Computed values

HSE06 with r2SCAN's spin-orbit shift gives WTeSe/WS$_2$ bilayer a calculated lower sheet's gap of 2.044 eV and a calculated upper sheet's gap of 1.493 eV.